{"compound": "orthorhombic Fe4Ni3Pt2", "space_group": "Imm2, No. 44", "method": "r²SCAN", "formation energy per atom [eV per atom]": -0.18}